Formula & Space group & Method & Mean atomic volume [Å³ per atom] \\
\hline
Cs2Sn5Si3B16N16F24 & P1 & HSE06 & 15.7 \\
monoclinic TiCdDy6O12 & Cm & r²SCAN & 13.6 \\
orthorhombic Ni3BaP7 & Imm2 & r²SCAN & 19.1 \\
BaSrHgGe & P4/nmm & r²SCAN & 31.8 \\